Computed values

formula, space group, method, Hf 5d partial density of states at the Fermi level per eV per Hf atom, Ga 4s partial density of states at the Fermi level per eV per Ga atom, Ga 4p partial density of states at the Fermi level per eV per Ga atom, C 2p partial density of states at the Fermi level per eV per C atom
hexagonal GaHf4C3, P63/mmc, r2SCAN, 0.22, 0.020, 0.15, 0.031